Computed values

RPBE run on Co diffusion along the (21-31) twin boundary in hcp Ru (remark: the same calculation in r2SCAN missed its lab check) finished: Q along [1̄21̄3̄] (formation + migration) = 2.18 eV, activation energy including any defect formation (in the plane, perpendicular to [-12-1-3]) = 2.71 eV, minimum activation energy over directions, referenced to bulk diffusion = -2.40 eV, Qgb − Qv + E_seg (minimum over directions, E_seg < 0 for segregation) = -2.83 eV